{"formula": "gas-phase reaction Ga(NEtMe)3 + NH3 → Ga(NH2)(NEtMe)2 + HNEtMe", "xc": "CCSD(T)//PBE0-D3(BJ)", "remark": "not checked against measurements", "enthalpy of reaction at 298 K [kJ mol⁻¹]": -3.4}
{"formula": "a single Co adatom on one layer of pseudomorphic Nb on Ta(110)", "xc": "DFT (PBEsol)", "remark": "not checked against measurements; functionals disagree on its spin; the added element's arrangement is assumed", "surface migration energy by the hopping mechanism, easiest direction [eV]": 0.478}
{"formula": "V_O+H complex in a-InZnO with In:Zn = 2:1", "case": "q = +1, d(H–Zn) = 1.62 Å, 1.72 Å, d_min(H···O) = 2.60 Å", "xc": "r2SCAN meta-GGA", "remark": "a learned potential made the glass; this method's wavenumbers just missed their lab check", "highest harmonic vibrational frequency of H [cm-1]": 1628, "QTAIM charge of H [e]": -0.43}
{"formula": "OH-covered amorphous InGaZnO4 (6.9 nm⁻²)", "case": "etch step *In + *OH + HF(g) + NH3(g) → *In-F + H2O(g) + NH3(g) (HF turning OH into H2O, with NH3 as the proton's relay, with its F going to In), 1.16 nm² surface cell", "xc": "r2SCAN+rVV10", "remark": "not checked against measurements; one patch of a glass that a learned potential made; the surface is metastable, as it has a lower form", "ΔEco-ads of the two molecules prior to reaction (negative means binding) [eV]": -1.59, "energy of the separated products relative to the separated reactants, at the most favourable site found [eV]": -0.45, "reaction energy from the separated reactants to the adsorbed products, before desorption [eV]": -1.86}
{"formula": "cubic Cu", "sg": "Fm-3m, #225", "case": "suspended (110)-oriented film, 2.28 nm in thickness,, 18 ML, T = 300 K, I ∥ [1-10]", "xc": "r2SCAN meta-GGA", "remark": "not checked against measurements", "Sharvin conductance per unit width with EF shifted by -0.2 eV [G₀/nm]": 33.9, "Sharvin conductance per unit width with EF shifted by -0.1 eV [G₀/nm]": 34.1, "Sharvin conductance per unit width with EF shifted by +0.1 eV [G₀/nm]": 34.0, "Sharvin conductance per unit width with EF shifted by +0.2 eV [G₀/nm]": 34.3}
{"formula": "reaction SiCl* + H* → HCl* + Si* on Co/Si-terminated CoSi(100) precovered with 16.2 Si per nm²", "case": "surface cell area 1.17 nm²", "xc": "harmonic transition-state theory on rev-vdW-DF2", "remark": "this method missed its lab check on clean surfaces' barriers; the surface itself rearranges; the layer rearranges into a lower form than its reference; the barrier may be far too high, as the path may not begin at the reactant's lowest pose; the layer is metastable", "log₁₀(k_−1/s⁻¹), reverse step, per site with θ = 1 for each reacting adsorbate, T = 300 °C": 5.3}
{"formula": "an O vacancy in amorphous In-Ga-Zn oxide (In:Ga:Zn = 2:3:1)", "case": "174-atom sample no. 7, Fermi level at the conduction band minimum, against ½O2", "xc": "r2SCAN meta-GGA", "remark": "a learned potential made the glass; not checked against measurements; a lower path may be missing", "combined formation (lowest) and long-range migration energy, E_f + Eb, in the +2 charge state [eV]": 3.45}
{"formula": "Ge-Ge bond cleavage in Ge(GeH3)2F-GeH3 (a cluster model of germanium) by OH⁻ in aqueous solution", "case": "3 further explicit waters, etchant at 1 mol/L", "xc": "ωB97M-V/SMD//B3LYP-D4", "remark": "this method missed its lab check", "electronic energy of the reactant complex relative to the isolated reactants [kJ mol⁻¹]": -36.1, "product complex (PC) electronic energy relative to infinitely separated reactants [kJ mol⁻¹]": -51.8}
{"formula": "hydrogenated amorphous silicon carbonitride (SiCN:H) with 21% H (modelled as Si46N32C26H28)", "case": "one Ar atom, at one cell's bottleneck, in a ring of 11 Si, 5 C and 6 N atoms, centred 1.69 Å from the nearest atom of the undisturbed glass, closest contact Ar to H 2.24 Å", "xc": "PBE0-D3(BJ) on r2SCAN+rVV10 geometries", "remark": "not checked against measurements; the glass is a bond-switching model", "Ea for permeation (highest transition state on the easiest route through the glass vs. the free gas) [eV]": 0.78, "activation energy for diffusion, from the most stable site to the top of the easiest path through the glass [eV]": 0.94}
{"formula": "bromellite (BeO)", "case": "N on the O site, charge state -1, free-carrier scattering neglected, defect concentration 1 × 10²⁰ cm⁻³, directionally averaged", "xc": "HSE06 (partly with r2SCAN force constants) + T-matrix and Boltzmann transport", "remark": "the same calculation in r2SCAN missed its lab check on dopants that give free carriers; the defect's scattering is probably a little low; the change in the bonds probably reaches beyond the atoms calculated", "κ_lat at 300 K with boundary scattering (L = 20 nm) [W m⁻¹ K⁻¹]": 53.6, "κ_lat at 300 K with boundary scattering (L = 100 nm) [W m⁻¹ K⁻¹]": 144, "κ_lat at 300 K with boundary scattering (L = 1000 nm) [W m⁻¹ K⁻¹]": 264}
{"formula": "reaction CF3CH2CHF2(g) + e⁻ → CF3CH2(g) + CHF2⁺(g) + 2e⁻", "case": "parent molecule: 1,1,1,3,3-pentafluoropropane", "xc": "PBE0-D3(BJ)//ωB97X-D3(BJ)", "thermodynamic energy threshold E_thr at 0 K [eV]": 12.66}
{"formula": "reaction Si2H6* → 2 SiH3* on Si-terminated tetragonal MoSi2(112) precovered with 12.1 O per nm²", "case": "surface cell area 1.24 nm²", "xc": "RPBE//rev-vdW-DF2", "remark": "the surface itself rearranges; the layer has a lower arrangement that the search missed; the layer rearranges into a lower form than its reference; may include a further rebuilding of the surface; only an estimate, as no saddle converged", "reaction barrier measured from the adsorbed reactant [eV]": 2.72, "reverse reaction barrier with respect to separately adsorbed products [eV]": 2.11}
{"formula": "gaseous Al(C2H5)2(SiH3)", "xc": "ωB97X-D3(BJ)", "net dipole moment [D]": 1.45}
{"formula": "NbReSi", "sg": "Ima2", "case": "r2SCAN structure, axes c < a < b", "xc": "r2SCAN + Boltzmann transport with a constant mean free path", "remark": "this method missed its lab check; the mean Hall coefficient's sign depends on the scattering that is assumed; the bands' parts of the mean Hall coefficient nearly cancel, so unequal scattering could change even its sign", "weak-field ordinary Hall coefficient at 295 K with the magnetic field along the a axis [×10⁻¹⁰ m³/C]": 14.9, "ordinary Hall coefficient for B ∥ b and ωcτ ≪ 1 at 295 K (RH < 0 for electrons) [×10⁻¹⁰ m³/C]": -8.14, "normal Hall coefficient at 295 K in a weak magnetic field parallel to c (negative for n-type conduction) [×10⁻¹⁰ m³/C]": 5.97, "direction-averaged ordinary low-field Hall coefficient RH at 295 K (negative for electrons) [×10⁻¹⁰ m³/C]": 4.24}
{"formula": "CCC adsorbed on Al-terminated RuAl(100)", "xc": "r2SCAN+rVV10//rev-vdW-DF2", "remark": "the same calculation in rev-vdW-DF2 missed its lab check", "formation energy relative to CH4(g) and H2(g) [eV]": 7.14}
{"formula": "polar orthorhombic (Pca21) HfO2 with Dy on 6.25% of the cation sites and compensating vacancies on 1.56% of the O sites", "case": "stress-free, one quasi-random Hf30Dy2O63 cell, lowest unconstrained path found for polarization reversal in 32 formula units", "xc": "r2SCAN meta-GGA", "remark": "not checked against measurements", "ΔEsw (switching barrier) [meV per formula unit]": 55.4}
{"formula": "third transition state in the aqueous cleavage of the Si-Si bond of Si(OH)3-SiH3 (a cluster model of silicon) by OH⁻", "case": "2 further explicit waters, etchant at 1 mol/L, associative path; at this point: H transfer", "xc": "B3LYP-D4/C-PCM", "Si–Si distance to the leaving group [Å]": 4.087, "imaginary frequency (absolute value) [cm-1]": 1014}
{"formula": "methylated silica glass (SiCOH) with three Si atoms per methyl group (simulation cell Si30C10O55H30)", "case": "one HF molecule, at one cell's bottleneck, in a ring of 10 Si and 10 O atoms, centred 2.62 Å from the nearest atom of the undisturbed glass, closest contact H to H 2.14 Å, at the transition state", "xc": "r2SCAN+rVV10", "remark": "the glass is a bond-switching model", "ω_harm of the guest (highest mode, fixed host) [cm-1]": 3990, "2nd highest guest harmonic frequency in the frozen-host approximation [cm-1]": 350, "harmonic vibrational frequency of the guest's 3rd highest mode with the glass atoms frozen [cm-1]": 150, "harmonic wavenumber ν̃ of the 4th highest guest mode in a rigid glass matrix [cm-1]": 140, "harmonic wavenumber ν̃ of the 5th highest guest mode in a rigid glass matrix [cm-1]": 40}
{"formula": "O vacancy in an Mo(110)-electrode stack of amorphous Al2O3 holding 6.2 more O per nm²", "case": "interface 2, a-Al2O3 side, 5.9 Å from the electrode's surface plane, site bonded to 3 Al, 8.9×10¹³ /cm²", "xc": "HSE06 hybrid DFT", "remark": "one site in one model", "stable charge state for EF at the electrode Fermi level [e]": 0.00, "smallest Al-Al separation across the vacancy [Å]": 2.63}
{"formula": "AlN", "case": "Ge on the N site, charge +1, spin 1, about Cs symmetry, nucleus: N with 4 Al at 1.88 to 1.91 Å, 3.24 Å from the atom with the most spin", "xc": "HSE06 hybrid DFT", "¹⁴N Fermi contact hyperfine constant [MHz]": 4.44, "¹⁴N anisotropic hyperfine constant b (A∥ = a + 2b) [MHz]": 1.26, "¹⁴N quadrupole coupling constant e²qQ/h [MHz]": 0.36, "asymmetry parameter η": 0.03, "net unpaired spin inside the atomic Voronoi polyhedron [electrons]": 0.050, "s contribution to the site's PAW-sphere spin magnetisation [electrons]": 0.004}
{"formula": "tBuOH adsorbed on bare Ge(100), with buckled dimers (p(2×2))", "case": "coverage 0.78 × 10¹⁴ cm⁻², molecular state", "xc": "rev-vdW-DF2//r2SCAN+rVV10", "remark": "the same calculation in r2SCAN+rVV10 missed its lab check", "ΔE_ads (negative means binding) [eV]": -0.77}
{"formula": "rhombohedral Ir2La3", "sg": "R-3, #148", "case": "structure optimized with r2SCAN", "xc": "DFT (PBEsol)", "remark": "the structure isn't fully relaxed", "average Fermi velocity [×10⁵ m/s]": 2.69}
{"formula": "isolated Ca atom on suspended pristine single-layer h-BN", "xc": "r2SCAN+rVV10", "remark": "this method missed its lab check", "binding energy at the most stable site, relative to the free atom (positive = bound) [eV]": 0.19, "energy at the penetration transition state, referenced to the free atom [eV]": 7.54, "energy change on moving one Ca atom from the bulk to its most stable site [eV]": 2.04, "energy relative to bulk Ca at the transition state for passing through [eV]": 9.77}
{"formula": "rhombohedral BaTiO3", "sg": "R3m", "case": "interstitial C", "xc": "r2SCAN meta-GGA", "Bader charge of the C atom in charge state +4 [e]": 2.27, "Bader charge of the C atom in charge state +2 [e]": 1.33, "Bader charge of the C atom in charge state -1 [e]": -0.13, "Bader charge of the C atom in charge state -2 [e]": -0.34}